Calculated properties

Ca3TbAlTi3O12 (Ibca, No. 73) / B3LYP / formation energy from the elements -3.48 eV per atom
NiSc2SbO6 (P1) / r2SCAN+U+rVV10 / formation energy from the elements -2.67 eV per atom